Relaxed structures from a DFT study of these cases:
- the Σ9 (221)[1-10] symmetric tilt grain boundary in fcc Cu; pulled along its normal at 0 K with the lateral lattice held, 40-site bicrystal 2.5 Å across at its narrowest with boundaries 12 Å apart
- a perfect crystal of fcc Cu; pulled normal to (221) at 0 K with the lateral lattice held and no shear, in its smallest cell

They can include metastable forms, forms that only their symmetry keeps from distorting, and reference structures, such as a clean host or a free molecule. Many lattices were held, and may come from another functional. Learned potentials proposed many of the starting structures, and made any amorphous part.

A periodic cell (40 Cu atoms), relaxed in r2SCAN with the lattice held, which leaves a tensile stress of 0.8 GPa along z:
40
Lattice="2.5334 0 0 0 7.6003 0 0 0 24.3946" pbc="T T T"
Cu 2.53 0.869 0.551
Cu 1.263 2.918 1.056
Cu 2.531 5.093 1.569
Cu 1.264 7.152 2.223
Cu 2.53 1.674 2.87
Cu 1.264 3.813 3.398
Cu 2.531 5.912 4.003
Cu 1.265 0.406 4.636
Cu 2.532 2.538 5.208
Cu 1.265 4.652 5.792
Cu 2.532 6.744 6.421
Cu 1.265 1.258 7.004
Cu 2.531 3.39 7.576
Cu 1.265 5.484 8.211
Cu 2.532 7.583 8.813
Cu 1.265 2.124 9.342
Cu 2.531 4.245 9.992
Cu 1.264 6.304 10.644
Cu 2.531 0.879 11.152
Cu 1.265 2.926 11.664
Cu 2.529 6.735 12.749
Cu 1.262 4.685 13.249
Cu 2.53 2.512 13.77
Cu 1.262 0.452 14.42
Cu 2.529 5.929 15.065
Cu 1.262 3.791 15.595
Cu 2.529 1.691 16.201
Cu 1.262 7.197 16.833
Cu 2.528 5.065 17.405
Cu 1.262 2.951 17.989
Cu 2.529 0.857 18.617
Cu 1.262 6.344 19.201
Cu 2.529 4.212 19.773
Cu 1.262 2.116 20.406
Cu 2.529 0.017 21.011
Cu 1.263 5.478 21.54
Cu 2.53 3.355 22.185
Cu 1.263 1.295 22.84
Cu 2.531 6.719 23.354
Cu 1.265 4.67 23.859

A periodic cell (40 Cu atoms), relaxed in r2SCAN with the lattice held, which leaves a tensile stress of 6.6 GPa along z:
40
Lattice="2.5334 0 0 0 7.6003 0 0 0 25.1264" pbc="T T T"
Cu 2.528 0.809 0.574
Cu 1.26 2.889 1.135
Cu 2.529 5.064 1.616
Cu 1.262 7.13 2.332
Cu 2.528 1.646 2.965
Cu 1.262 3.798 3.513
Cu 2.529 5.897 4.136
Cu 1.262 0.398 4.793
Cu 2.529 2.529 5.362
Cu 1.263 4.649 5.964
Cu 2.529 6.745 6.614
Cu 1.263 1.263 7.217
Cu 2.53 3.395 7.784
Cu 1.263 5.496 8.442
Cu 2.53 7.594 9.067
Cu 1.263 2.148 9.612
Cu 2.53 4.264 10.245
Cu 1.264 6.328 10.967
Cu 2.531 0.907 11.441
Cu 1.264 2.986 12.004
Cu 2.53 6.788 13.138
Cu 1.264 4.709 13.699
Cu 2.531 2.531 14.177
Cu 1.264 0.467 14.897
Cu 2.531 5.95 15.529
Cu 1.265 3.798 16.075
Cu 2.531 1.7 16.7
Cu 1.265 7.199 17.357
Cu 2.532 5.067 17.925
Cu 1.265 2.948 18.528
Cu 2.532 0.853 19.178
Cu 1.265 6.334 19.78
Cu 2.532 4.202 20.348
Cu 1.266 2.102 21.008
Cu 2.532 0.003 21.629
Cu 1.266 5.449 22.175
Cu 2.533 3.335 22.811
Cu 1.265 1.269 23.529
Cu 0.001 6.692 24.003
Cu 1.267 4.614 24.57

A periodic cell (40 Cu atoms), relaxed in r2SCAN with the lattice held, which leaves a tensile stress of 10.8 GPa along z:
40
Lattice="2.5334 0 0 0 7.6003 0 0 0 25.8583" pbc="T T T"
Cu 0 0.735 0.591
Cu 1.267 2.84 1.212
Cu 0 5.019 1.659
Cu 1.267 7.094 2.431
Cu 0 1.608 3.063
Cu 1.266 3.776 3.622
Cu 2.533 5.88 4.266
Cu 1.266 0.388 4.947
Cu 2.533 2.525 5.513
Cu 1.266 4.653 6.133
Cu 2.533 6.753 6.806
Cu 1.266 1.281 7.426
Cu 2.533 3.418 7.992
Cu 1.266 5.527 8.674
Cu 2.533 0.031 9.318
Cu 1.266 2.2 9.876
Cu 2.533 4.314 10.51
Cu 1.266 6.389 11.283
Cu 2.532 0.969 11.726
Cu 1.266 3.072 12.35
Cu 0 6.874 13.52
Cu 1.267 4.77 14.141
Cu 2.533 2.591 14.588
Cu 1.266 0.515 15.36
Cu 0 6.001 15.992
Cu 1.267 3.833 16.552
Cu 0 1.728 17.195
Cu 1.267 7.219 17.877
Cu 0 5.082 18.443
Cu 1.267 2.954 19.063
Cu 0 0.854 19.736
Cu 1.267 6.326 20.356
Cu 0.001 4.189 20.921
Cu 1.267 2.081 21.604
Cu 0.001 7.578 22.247
Cu 1.267 5.409 22.805
Cu 0.001 3.295 23.44
Cu 1.267 1.22 24.212
Cu 0.001 6.641 24.655
Cu 1.267 4.538 25.279

A periodic cell (40 Cu atoms), relaxed in r2SCAN with the lattice held, which leaves a tensile stress of 14.0 GPa along z:
40
Lattice="2.5334 0 0 0 7.6003 0 0 0 26.5901" pbc="T T T"
Cu 0.002 0.656 0.594
Cu 1.268 2.771 1.294
Cu 0.001 4.954 1.707
Cu 1.268 7.047 2.507
Cu 0.001 1.557 3.171
Cu 1.268 3.743 3.731
Cu 0.001 5.858 4.387
Cu 1.268 0.368 5.102
Cu 0.001 2.516 5.669
Cu 1.268 4.656 6.294
Cu 0.001 6.759 7.001
Cu 1.268 1.296 7.635
Cu 0.001 3.445 8.196
Cu 1.268 5.557 8.906
Cu 0.001 0.069 9.573
Cu 1.268 2.256 10.131
Cu 0.001 4.37 10.785
Cu 1.267 6.458 11.596
Cu 0 1.042 12.012
Cu 1.267 3.162 12.698
Cu 0.002 6.964 13.897
Cu 1.269 4.842 14.58
Cu 0.001 2.658 14.999
Cu 1.268 0.569 15.813
Cu 0.002 6.053 16.462
Cu 1.268 3.866 17.021
Cu 0.001 1.755 17.692
Cu 1.268 7.24 18.397
Cu 0.001 5.091 18.961
Cu 1.268 2.955 19.597
Cu 0.001 0.85 20.298
Cu 1.268 6.31 20.926
Cu 0.001 4.164 21.496
Cu 1.268 2.05 22.206
Cu 0.001 7.535 22.864
Cu 1.268 5.352 23.43
Cu 0.001 3.239 24.085
Cu 1.268 1.146 24.881
Cu 0.001 6.565 25.31
Cu 1.267 4.447 25.998

A periodic cell (40 Cu atoms), relaxed in r2SCAN with the lattice held, which leaves a tensile stress of 12.8 GPa along z:
40
Lattice="2.5334 0 0 0 7.6003 0 0 0 27.3219" pbc="T T T"
Cu 0.006 0.519 0.334
Cu 1.273 2.442 1.541
Cu 0.006 4.718 1.903
Cu 1.273 7.013 2.271
Cu 0.006 1.285 3.506
Cu 1.272 3.591 3.882
Cu 0.005 5.895 4.223
Cu 1.272 0.157 5.504
Cu 0.005 2.451 5.836
Cu 1.271 4.769 6.194
Cu 0.004 6.625 7.472
Cu 1.27 1.342 7.83
Cu 0.003 3.637 8.161
Cu 1.27 5.5 9.444
Cu 0.003 0.202 9.785
Cu 1.269 2.509 10.159
Cu 0.002 4.382 11.394
Cu 1.269 6.677 11.768
Cu 0.002 1.355 12.123
Cu 1.269 3.277 13.331
Cu 0.003 7.068 13.978
Cu 1.27 5.169 15.208
Cu 0.004 2.89 15.544
Cu 1.271 0.587 15.901
Cu 0.004 6.335 17.175
Cu 1.271 4.016 17.533
Cu 0.004 1.7 17.853
Cu 1.271 7.465 19.181
Cu 0.005 5.157 19.491
Cu 1.271 2.823 19.827
Cu 0.005 0.999 21.157
Cu 1.272 6.266 21.492
Cu 0.005 3.954 21.799
Cu 1.272 2.123 23.136
Cu 0.006 7.406 23.452
Cu 1.272 5.081 23.802
Cu 0.006 3.235 25.089
Cu 1.273 0.924 25.445
Cu 0.006 6.239 25.771
Cu 1.273 4.346 27.017

A periodic cell (40 Cu atoms), relaxed in r2SCAN with the lattice held, which leaves a tensile stress of 14.2 GPa along z:
40
Lattice="2.5334 0 0 0 7.6003 0 0 0 28.0538" pbc="T T T"
Cu 0.004 0.511 0.233
Cu 1.271 2.294 1.704
Cu 0.003 4.644 1.986
Cu 1.271 7.068 2.234
Cu 0.004 1.189 3.738
Cu 1.271 3.562 4
Cu 0.005 5.953 4.222
Cu 1.272 0.07 5.766
Cu 0.005 2.452 6
Cu 1.272 4.853 6.244
Cu 0.005 6.559 7.782
Cu 1.271 1.362 8.026
Cu 0.005 3.743 8.261
Cu 1.272 5.459 9.804
Cu 0.005 0.25 10.025
Cu 1.272 2.622 10.289
Cu 0.005 4.343 11.791
Cu 1.271 6.768 12.038
Cu 0.005 1.515 12.321
Cu 1.272 3.298 13.791
Cu 0.005 7.099 14.259
Cu 1.271 5.316 15.732
Cu 0.005 2.966 16.013
Cu 1.271 0.538 16.261
Cu 0.004 6.419 17.765
Cu 1.271 4.046 18.026
Cu 0.004 1.655 18.248
Cu 1.27 7.538 19.792
Cu 0.004 5.156 20.026
Cu 1.27 2.753 20.269
Cu 0.003 1.047 21.808
Cu 1.271 6.245 22.051
Cu 0.003 3.862 22.286
Cu 1.27 2.146 23.83
Cu 0.004 7.355 24.051
Cu 1.27 4.982 24.313
Cu 0.004 3.263 25.817
Cu 1.271 0.835 26.064
Cu 0.003 6.086 26.346
Cu 1.27 4.304 27.819

A periodic cell (40 Cu atoms), relaxed in r2SCAN with the lattice held, which leaves a tensile stress of 13.6 GPa along z:
40
Lattice="2.5334 0 0 0 7.6003 0 0 0 28.4197" pbc="T T T"
Cu 0 1.51 0.028
Cu 1.267 2.65 1.954
Cu 0.001 4.977 2.009
Cu 1.268 0.041 2.247
Cu 0.001 1.582 3.936
Cu 1.269 4.027 4.11
Cu 0.002 6.426 4.199
Cu 1.268 0.464 5.91
Cu 0.002 2.916 6.121
Cu 1.269 5.364 6.292
Cu 0.002 7.006 7.937
Cu 1.269 1.812 8.141
Cu 0.003 4.244 8.314
Cu 1.269 5.891 9.938
Cu 0.003 0.709 10.169
Cu 1.27 3.177 10.332
Cu 0.003 4.822 11.994
Cu 1.27 7.202 12.18
Cu 0.003 2.099 12.308
Cu 1.27 3.69 13.991
Cu 0.003 6.096 14.239
Cu 0.003 2.628 16.219
Cu 1.27 4.956 16.166
Cu 1.27 7.565 16.457
Cu 0.002 6.023 18.147
Cu 1.269 3.578 18.321
Cu 0.002 1.18 18.411
Cu 1.268 7.141 20.12
Cu 0.001 4.689 20.331
Cu 1.268 2.241 20.503
Cu 0.001 0.599 22.147
Cu 1.267 5.792 22.351
Cu 0.001 3.36 22.525
Cu 1.267 1.713 24.147
Cu 0 6.896 24.378
Cu 1.267 4.428 24.541
Cu 0 2.784 26.202
Cu 1.267 0.404 26.389
Cu 0.001 5.507 26.517
Cu 1.267 3.915 28.199

A periodic cell (40 Cu atoms), relaxed in r2SCAN with the lattice held, which leaves a tensile stress of 14.7 GPa along z:
40
Lattice="2.5334 0 0 0 7.6003 0 0 0 28.2368" pbc="T T T"
Cu 0.002 0.504 0.228
Cu 1.27 2.265 1.741
Cu 0.003 4.621 2.005
Cu 1.27 7.069 2.246
Cu 0.004 1.172 3.783
Cu 1.27 3.553 4.031
Cu 0.004 5.952 4.24
Cu 1.27 0.057 5.814
Cu 0.003 2.45 6.041
Cu 1.271 4.859 6.274
Cu 0.004 6.554 7.842
Cu 1.27 1.364 8.074
Cu 0.003 3.756 8.301
Cu 1.27 5.461 9.876
Cu 0.002 0.259 10.084
Cu 1.269 2.642 10.332
Cu 0.002 4.343 11.872
Cu 1.268 6.792 12.11
Cu 0.002 1.548 12.373
Cu 1.268 3.304 13.889
Cu 0 7.097 14.345
Cu 1.266 5.34 15.86
Cu 2.533 2.984 16.123
Cu 1.266 0.535 16.362
Cu 2.532 6.434 17.902
Cu 1.266 4.051 18.148
Cu 2.532 1.652 18.356
Cu 1.266 7.549 19.932
Cu 2.532 5.156 20.159
Cu 1.266 2.746 20.39
Cu 2.532 1.052 21.961
Cu 1.266 6.243 22.191
Cu 2.533 3.848 22.419
Cu 1.266 2.146 23.996
Cu 0 7.347 24.203
Cu 1.266 4.965 24.448
Cu 0 3.266 25.99
Cu 1.267 0.813 26.229
Cu 0 6.057 26.492
Cu 1.268 4.301 28.009

A periodic cell (40 Cu atoms), relaxed in PBEsol with the lattice held, which leaves a tensile stress of 1.1 GPa along z:
40
Lattice="2.5238 0 0 0 7.5715 0 0 0 24.3021" pbc="T T T"
Cu 2.522 0.865 0.545
Cu 1.261 2.906 1.036
Cu 0.002 5.077 1.547
Cu 1.262 7.123 2.205
Cu 2.523 1.67 2.851
Cu 1.263 3.8 3.372
Cu 0 5.888 3.979
Cu 1.262 0.403 4.61
Cu 0.002 2.528 5.18
Cu 1.263 4.634 5.761
Cu 0.001 6.718 6.389
Cu 1.264 1.25 6.97
Cu 0.002 3.376 7.541
Cu 1.263 5.462 8.171
Cu 0.003 7.55 8.778
Cu 1.265 2.109 9.299
Cu 0.001 4.227 9.946
Cu 1.264 6.273 10.603
Cu 0.002 0.873 11.114
Cu 1.263 2.913 11.605
Cu 0.001 6.703 12.697
Cu 1.262 4.661 13.182
Cu 0.001 2.49 13.699
Cu 1.263 0.444 14.356
Cu 0.001 5.895 15.001
Cu 1.263 3.766 15.522
Cu 0 1.678 16.13
Cu 1.261 7.162 16.759
Cu 0.001 5.037 17.33
Cu 1.262 2.933 17.911
Cu 0.001 0.847 18.539
Cu 1.263 6.314 19.121
Cu 0 4.19 19.691
Cu 1.263 2.102 20.321
Cu 0.001 0.014 20.928
Cu 1.264 5.456 21.45
Cu 0.002 3.336 22.095
Cu 1.262 1.29 22.752
Cu 0.005 6.69 23.267
Cu 1.265 4.648 23.755

A periodic cell (40 Cu atoms), relaxed in PBEsol with the lattice held, which leaves a tensile stress of 7.0 GPa along z:
40
Lattice="2.5238 0 0 0 7.5715 0 0 0 25.0311" pbc="T T T"
Cu 2.519 0.8 0.572
Cu 1.258 2.872 1.117
Cu 2.517 5.054 1.583
Cu 1.256 7.102 2.318
Cu 2.519 1.643 2.95
Cu 1.255 3.789 3.482
Cu 2.518 5.876 4.113
Cu 1.256 0.399 4.769
Cu 2.517 2.525 5.333
Cu 1.255 4.634 5.932
Cu 2.517 6.723 6.584
Cu 1.255 1.261 7.185
Cu 2.517 3.386 7.748
Cu 1.255 5.482 8.402
Cu 2.517 7.568 9.036
Cu 1.255 2.142 9.568
Cu 2.516 4.256 10.197
Cu 1.255 6.304 10.931
Cu 2.517 0.913 11.404
Cu 1.255 2.988 11.943
Cu 2.517 6.771 13.088
Cu 1.255 4.696 13.631
Cu 2.517 2.514 14.098
Cu 1.255 0.467 14.835
Cu 2.517 5.925 15.464
Cu 1.255 3.779 15.996
Cu 2.516 1.693 16.629
Cu 1.255 7.169 17.283
Cu 2.516 5.043 17.848
Cu 1.254 2.934 18.448
Cu 2.516 0.845 19.098
Cu 1.254 6.307 19.7
Cu 2.515 4.182 20.264
Cu 1.253 2.086 20.918
Cu 2.515 -0.001 21.551
Cu 1.253 5.426 22.085
Cu 2.515 3.312 22.712
Cu 1.253 1.262 23.445
Cu 2.513 6.654 23.921
Cu 1.251 4.579 24.458

A periodic cell (40 Cu atoms), relaxed in PBEsol with the lattice held, which leaves a tensile stress of 11.2 GPa along z:
40
Lattice="2.5238 0 0 0 7.5715 0 0 0 25.7602" pbc="T T T"
Cu 2.521 0.71 0.595
Cu 1.26 2.812 1.191
Cu 2.518 4.996 1.627
Cu 1.257 7.053 2.421
Cu 2.519 1.594 3.048
Cu 1.256 3.755 3.592
Cu 2.518 5.846 4.247
Cu 1.256 0.377 4.923
Cu 2.518 2.507 5.488
Cu 1.256 4.625 6.104
Cu 2.518 6.721 6.775
Cu 1.256 1.263 7.399
Cu 2.518 3.395 7.958
Cu 1.256 5.5 8.629
Cu 2.517 0.015 9.298
Cu 1.256 2.179 9.835
Cu 2.518 4.296 10.455
Cu 1.255 6.346 11.265
Cu 2.519 0.964 11.695
Cu 1.257 3.07 12.283
Cu 2.513 6.855 13.481
Cu 1.251 4.75 14.069
Cu 2.514 2.562 14.5
Cu 1.252 0.51 15.308
Cu 2.514 5.967 15.929
Cu 1.252 3.803 16.467
Cu 2.514 1.716 17.132
Cu 1.252 7.183 17.806
Cu 2.514 5.051 18.365
Cu 1.252 2.937 18.987
Cu 2.514 0.84 19.66
Cu 1.252 6.295 20.276
Cu 2.513 4.165 20.839
Cu 1.251 2.062 21.516
Cu 2.513 7.543 22.173
Cu 1.249 5.381 22.715
Cu 2.512 3.269 23.342
Cu 1.251 1.213 24.138
Cu 2.509 6.6 24.572
Cu 1.247 4.497 25.169

A periodic cell (40 Cu atoms), relaxed in PBEsol with the lattice held, which leaves a tensile stress of 14.5 GPa along z:
40
Lattice="2.5238 0 0 0 7.5715 0 0 0 26.4893" pbc="T T T"
Cu 2.512 0.615 0.608
Cu 1.25 2.739 1.263
Cu 2.513 4.931 1.662
Cu 1.251 6.996 2.51
Cu 2.513 1.541 3.15
Cu 1.252 3.721 3.692
Cu 2.513 5.817 4.38
Cu 1.251 0.357 5.074
Cu 2.513 2.497 5.639
Cu 1.252 4.622 6.274
Cu 2.514 6.726 6.966
Cu 1.252 1.277 7.609
Cu 2.514 3.418 8.167
Cu 1.252 5.532 8.858
Cu 2.514 0.053 9.555
Cu 1.253 2.233 10.095
Cu 2.514 4.353 10.726
Cu 1.253 6.414 11.584
Cu 2.515 1.034 11.985
Cu 1.253 3.162 12.626
Cu 2.514 6.94 13.858
Cu 1.252 4.814 14.508
Cu 2.515 2.619 14.898
Cu 1.252 0.559 15.759
Cu 2.514 6.012 16.395
Cu 1.253 3.829 16.933
Cu 2.515 1.735 17.628
Cu 1.253 7.196 18.323
Cu 2.516 5.053 18.88
Cu 1.254 2.93 19.519
Cu 2.516 0.828 20.217
Cu 1.254 6.273 20.849
Cu 2.516 4.134 21.412
Cu 1.255 2.024 22.109
Cu 2.517 7.499 22.793
Cu 1.256 5.321 23.338
Cu 2.517 3.205 23.976
Cu 1.255 1.139 24.821
Cu 2.518 6.521 25.226
Cu 1.257 4.397 25.876

A periodic cell (40 Cu atoms), relaxed in PBEsol with the lattice held, which leaves a tensile stress of 17.1 GPa along z:
40
Lattice="2.5238 0 0 0 7.5715 0 0 0 27.2183" pbc="T T T"
Cu 2.518 0.525 0.607
Cu 1.255 2.653 1.349
Cu 2.517 4.85 1.723
Cu 1.256 6.94 2.578
Cu 2.518 1.478 3.271
Cu 1.256 3.674 3.803
Cu 2.518 5.787 4.495
Cu 1.256 0.323 5.235
Cu 2.519 2.474 5.8
Cu 1.257 4.617 6.428
Cu 2.518 6.719 7.165
Cu 1.257 1.279 7.823
Cu 2.518 3.439 8.364
Cu 1.256 5.55 9.089
Cu 2.518 0.08 9.822
Cu 1.257 2.286 10.336
Cu 2.518 4.408 11.009
Cu 1.257 6.48 11.914
Cu 2.519 1.114 12.264
Cu 1.256 3.254 12.978
Cu 2.517 7.048 14.238
Cu 1.256 4.904 14.94
Cu 2.518 2.702 15.304
Cu 1.255 0.631 16.209
Cu 2.517 6.077 16.867
Cu 1.254 3.875 17.39
Cu 2.516 1.776 18.128
Cu 1.255 7.229 18.839
Cu 2.517 5.072 19.39
Cu 1.255 2.943 20.054
Cu 2.517 0.834 20.774
Cu 1.255 6.267 21.411
Cu 2.517 4.117 21.983
Cu 1.255 2.004 22.706
Cu 2.517 7.464 23.409
Cu 1.255 5.27 23.947
Cu 2.517 3.154 24.627
Cu 1.255 1.066 25.49
Cu 2.517 6.44 25.868
Cu 1.256 4.307 26.603

A periodic cell (40 Cu atoms), relaxed in PBEsol with the lattice held, which leaves a tensile stress of 14.7 GPa along z:
40
Lattice="2.5238 0 0 0 7.5715 0 0 0 27.9474" pbc="T T T"
Cu 2.518 0.472 0.223
Cu 1.256 2.263 1.677
Cu 2.518 4.601 1.971
Cu 1.256 6.998 2.213
Cu 2.518 1.154 3.704
Cu 1.257 3.517 3.973
Cu 2.519 5.903 4.204
Cu 1.257 0.048 5.732
Cu 2.519 2.416 5.968
Cu 1.257 4.807 6.216
Cu 2.519 6.515 7.743
Cu 1.258 1.335 7.991
Cu 2.519 3.704 8.226
Cu 1.257 5.42 9.755
Cu 2.519 0.234 9.985
Cu 1.257 2.597 10.252
Cu 2.519 4.323 11.743
Cu 1.257 6.723 11.987
Cu 2.519 1.493 12.28
Cu 1.256 3.284 13.736
Cu 2.518 7.08 14.199
Cu 1.255 5.286 15.652
Cu 2.518 2.948 15.948
Cu 1.256 0.55 16.191
Cu 2.517 6.394 17.679
Cu 1.255 4.032 17.949
Cu 2.518 1.647 18.18
Cu 1.255 7.5 19.706
Cu 2.516 5.133 19.942
Cu 1.255 2.743 20.191
Cu 2.517 1.033 21.717
Cu 1.254 6.215 21.966
Cu 2.517 3.847 22.201
Cu 1.255 2.129 23.727
Cu 2.517 7.317 23.958
Cu 1.255 4.954 24.227
Cu 2.517 3.225 25.716
Cu 1.255 0.829 25.961
Cu 2.516 6.062 26.254
Cu 1.256 4.267 27.706

A periodic cell (40 Cu atoms), relaxed in PBEsol with the lattice held, which leaves a tensile stress of 16.7 GPa along z:
40
Lattice="2.5238 0 0 0 7.5715 0 0 0 28.6765" pbc="T T T"
Cu 2.515 0.495 0.206
Cu 1.253 2.19 1.819
Cu 2.515 4.558 2.046
Cu 1.252 7.045 2.264
Cu 2.514 1.123 3.887
Cu 1.253 3.516 4.097
Cu 2.515 5.926 4.279
Cu 1.252 0.019 5.933
Cu 2.514 2.429 6.136
Cu 1.253 4.846 6.339
Cu 2.514 6.503 7.985
Cu 1.253 1.349 8.188
Cu 2.515 3.758 8.392
Cu 1.253 5.421 10.045
Cu 2.516 0.261 10.226
Cu 1.254 2.656 10.436
Cu 2.516 4.304 12.061
Cu 1.254 6.791 12.277
Cu 2.516 1.589 12.502
Cu 1.254 3.282 14.119
Cu 2.516 7.037 14.547
Cu 1.255 5.349 16.157
Cu 2.516 2.984 16.386
Cu 1.254 0.495 16.604
Cu 2.516 6.42 18.226
Cu 1.255 4.028 18.437
Cu 2.516 1.618 18.618
Cu 1.254 7.527 20.271
Cu 2.516 5.118 20.476
Cu 1.253 2.701 20.679
Cu 2.516 1.047 22.323
Cu 1.254 6.202 22.527
Cu 2.515 3.793 22.732
Cu 1.253 2.13 24.383
Cu 2.515 7.291 24.564
Cu 1.254 4.899 24.775
Cu 2.516 3.251 26.398
Cu 1.253 0.765 26.614
Cu 2.515 5.97 26.843
Cu 1.253 4.28 28.455

A periodic cell (40 Cu atoms), relaxed in PBEsol with the lattice held, which leaves a tensile stress of 13.8 GPa along z:
40
Lattice="2.5238 0 0 0 7.5715 0 0 0 27.5829" pbc="T T T"
Cu 2.518 0.495 0.267
Cu 1.255 2.337 1.615
Cu 2.517 4.646 1.94
Cu 1.256 6.99 2.218
Cu 2.518 1.203 3.612
Cu 1.257 3.544 3.924
Cu 2.518 5.899 4.194
Cu 1.257 0.097 5.63
Cu 2.519 2.432 5.895
Cu 1.257 4.795 6.181
Cu 2.519 6.556 7.618
Cu 1.257 1.348 7.904
Cu 2.519 3.682 8.169
Cu 1.257 5.45 9.604
Cu 2.519 0.234 9.875
Cu 1.257 2.576 10.186
Cu 2.519 4.36 11.58
Cu 1.257 6.703 11.857
Cu 2.519 1.441 12.183
Cu 1.256 3.283 13.531
Cu 2.518 7.062 14.054
Cu 1.256 5.227 15.408
Cu 2.518 2.915 15.728
Cu 1.256 0.569 16.003
Cu 2.518 6.362 17.405
Cu 1.255 4.016 17.712
Cu 2.517 1.659 17.979
Cu 1.255 7.468 19.422
Cu 2.517 5.131 19.685
Cu 1.255 2.765 19.967
Cu 2.517 1.009 21.412
Cu 1.255 6.215 21.694
Cu 2.517 3.878 21.956
Cu 1.255 2.114 23.399
Cu 2.517 7.328 23.666
Cu 1.255 4.984 23.974
Cu 2.517 3.204 25.375
Cu 1.255 0.858 25.651
Cu 2.517 6.119 25.972
Cu 1.256 4.282 27.325

A periodic cell (40 Cu atoms), relaxed in PBEsol with the lattice held, which leaves a tensile stress of 13.5 GPa along z:
40
Lattice="2.5238 0 0 0 7.5715 0 0 0 27.4006" pbc="T T T"
Cu 2.522 0.492 0.288
Cu 1.26 2.371 1.565
Cu 2.521 4.66 1.91
Cu 1.26 6.97 2.221
Cu 2.521 1.223 3.543
Cu 1.259 3.546 3.885
Cu 2.521 5.879 4.188
Cu 1.259 0.115 5.552
Cu 2.521 2.425 5.844
Cu 1.259 4.763 6.162
Cu 2.521 6.566 7.527
Cu 1.259 1.334 7.845
Cu 2.521 3.645 8.138
Cu 1.259 5.454 9.502
Cu 2.521 0.212 9.805
Cu 1.259 2.535 10.147
Cu 2.521 4.36 11.468
Cu 1.26 6.67 11.781
Cu 2.521 1.389 12.126
Cu 1.259 3.268 13.403
Cu 2.522 7.043 13.975
Cu 1.261 5.184 15.273
Cu 2.522 2.89 15.601
Cu 1.26 0.572 15.903
Cu 2.523 6.337 17.252
Cu 1.26 4.002 17.581
Cu 2.522 1.663 17.87
Cu 1.261 7.446 19.265
Cu 2.522 5.125 19.545
Cu 1.26 2.776 19.848
Cu 2.522 0.992 21.244
Cu 1.26 6.214 21.548
Cu 2.522 3.895 21.828
Cu 1.26 2.103 23.221
Cu 2.523 7.337 23.511
Cu 1.26 5.006 23.84
Cu 2.522 3.195 25.186
Cu 1.26 0.877 25.491
Cu 2.521 6.157 25.821
Cu 1.26 4.294 27.115

A periodic cell (40 Cu atoms), relaxed in RPBE with the lattice held, which leaves a tensile stress of 0.7 GPa along z:
40
Lattice="2.6022 0 0 0 7.8066 0 0 0 25.0568" pbc="T T T"
Cu 2.596 0.895 0.563
Cu 1.294 2.999 1.078
Cu 2.598 5.226 1.607
Cu 1.295 7.343 2.278
Cu 2.596 1.719 2.94
Cu 1.297 3.912 3.489
Cu 2.597 6.069 4.106
Cu 1.296 0.415 4.756
Cu 2.599 2.603 5.345
Cu 1.296 4.774 5.945
Cu 2.598 6.923 6.588
Cu 1.297 1.289 7.189
Cu 2.597 3.476 7.777
Cu 1.297 5.628 8.427
Cu 2.599 7.786 9.043
Cu 1.298 2.173 9.592
Cu 2.599 4.355 10.256
Cu 1.298 6.473 10.925
Cu 2.599 0.892 11.453
Cu 1.298 2.995 11.971
Cu 2.6 6.898 13.089
Cu 1.299 4.796 13.61
Cu 2.599 2.569 14.136
Cu 1.299 0.452 14.805
Cu 2.6 6.078 15.47
Cu 1.299 3.883 16.019
Cu 2.6 1.726 16.634
Cu 1.3 7.382 17.285
Cu 2.6 5.194 17.873
Cu 1.299 3.022 18.474
Cu 2.601 0.874 19.117
Cu 1.3 6.508 19.717
Cu 2.601 4.321 20.305
Cu 1.3 2.169 20.956
Cu 2.6 0.013 21.572
Cu 1.301 5.624 22.12
Cu 2.601 3.442 22.785
Cu 1.299 1.325 23.456
Cu 0.002 6.904 23.98
Cu 1.302 4.803 24.5

A periodic cell (40 Cu atoms), relaxed in RPBE with the lattice held, which leaves a tensile stress of 5.0 GPa along z:
40
Lattice="2.6022 0 0 0 7.8066 0 0 0 25.8085" pbc="T T T"
Cu 2.594 0.823 0.587
Cu 1.293 2.961 1.16
Cu 2.595 5.192 1.652
Cu 1.294 7.316 2.394
Cu 2.595 1.685 3.039
Cu 1.293 3.894 3.605
Cu 2.595 6.051 4.243
Cu 1.293 0.407 4.918
Cu 2.594 2.595 5.502
Cu 1.294 4.772 6.121
Cu 2.595 6.927 6.788
Cu 1.295 1.298 7.409
Cu 2.595 3.487 7.99
Cu 1.294 5.647 8.665
Cu 2.596 7.804 9.306
Cu 1.294 2.208 9.869
Cu 2.595 4.384 10.515
Cu 1.295 6.506 11.262
Cu 2.594 0.934 11.746
Cu 1.293 3.07 12.321
Cu 2.6 6.972 13.492
Cu 1.3 4.836 14.07
Cu 2.598 2.602 14.551
Cu 1.298 0.481 15.297
Cu 2.6 6.113 15.944
Cu 1.297 3.902 16.508
Cu 2.599 1.746 17.147
Cu 1.297 7.393 17.823
Cu 2.598 5.204 18.405
Cu 1.298 3.027 19.025
Cu 2.599 0.875 19.693
Cu 1.298 6.503 20.312
Cu 2.599 4.314 20.894
Cu 1.298 2.155 21.573
Cu 2.599 7.806 22.208
Cu 1.298 5.593 22.771
Cu 2.598 3.42 23.423
Cu 1.297 1.299 24.167
Cu 2.6 6.87 24.643
Cu 1.297 4.738 25.229
